Crystal  Case  Theory  Remark  Result
clean Si(100)-p(2×2) with buckled dimers  one impact of a neutral 50 eV Ar atom, incident at 75° from the normal, on a line that passes 1.56 Å from Si at the top and 1.55 Å from Si 0.7 Å below the top, slab at 0 K, depths below the host's highest atom, negative above it  r2SCAN molecular dynamics  one trajectory, not a mean  gain in potential energy (at 25.9 fs) 0.39 eV; gain in potential energy (at 30.1 fs) 1.47 eV; gain in potential energy (at 38.8 fs) 4.23 eV; gain in potential energy (at 52 fs) 1.52 eV; gain in potential energy (at 79.2 fs) 2.86 eV; gain in potential energy (at 106.1 fs) 4.00 eV
clean W(110)  one impact of a neutral 50 eV Ar atom, incidence: normal, aim offset: 0.1 Å from the highest W, impact parameters: 0.10 Å (W, top) and 1.48 Å (W, 2.1 Å below top), slab: 0 K, depth origin: highest host atom (negative = above)  r2SCAN molecular dynamics  one trajectory, not a mean  gain in potential energy (at 391.3 fs) 11.58 eV